crystal  system  functional  remark  electron-impact ionisation rate coefficient for Maxwellian electrons at kT = 2 eV [m³/s]  electron-impact ionisation rate coefficient for Maxwellian electrons at kT = 3 eV [m³/s]  electron-impact ionisation rate coefficient for Maxwellian electrons at kT = 5 eV [m³/s]  electron-impact ionisation rate coefficient for Maxwellian electrons at kT = 10 eV [m³/s]
gaseous LaH(tBu)2  name: bis(tert-butyl)hydridolanthanum  binary-encounter-Bethe (BEB) theory on G0W0 levels//ωB97X-D3(BJ)  not checked against measurements  2.5e-15  1.3e-14  6.2e-14  2.6e-13
gaseous RhCp(OH2)  name: aqua(cyclopentadienyl)rhodium  binary-encounter-Bethe (BEB) theory on G0W0 levels//ωB97X-D3(BJ)  not checked against measurements  2.8e-15  1.3e-14  5.5e-14  2.1e-13
gaseous SnMe3(CH2tBu)  name: trimethyl(neopentyl)tin  binary-encounter-Bethe (BEB) theory on G0W0 levels//ωB97X-D3(BJ)  not checked against measurements  7e-16  5.9e-15  4e-14  2.1e-13
gaseous GeOCl2  name: dichlorooxogermanium  binary-encounter-Bethe (BEB) theory on G0W0 levels//ωB97X-D3(BJ)  not checked against measurements  1.5e-16  1.6e-15  1.2e-14  7.1e-14
gaseous W(CO)2(NH3)  name: amminedicarbonyltungsten  binary-encounter-Bethe (BEB) theory on G0W0 levels//ωB97X-D3(BJ)  not checked against measurements  2.6e-15  1.1e-14  4.5e-14  1.6e-13
gaseous TiCl4(py)  name: tetrachloro(pyridine)titanium  binary-encounter-Bethe (BEB) theory on G0W0 levels//ωB97X-D3(BJ)  not checked against measurements  6.5e-16  6e-15  4.1e-14  2.1e-13
gaseous GaMe3(NMe3)  name: trimethyl(trimethylamine)gallium  binary-encounter-Bethe (BEB) theory on G0W0 levels//ωB97X-D3(BJ)  not checked against measurements  6.7e-16  5.2e-15  3.3e-14  1.7e-13
gaseous Mg(OMe)  name: methoxomagnesium  binary-encounter-Bethe (BEB) theory on G0W0 levels//ωB97X-D3(BJ)  not checked against measurements  8.1e-16  4.3e-15  2e-14  7.7e-14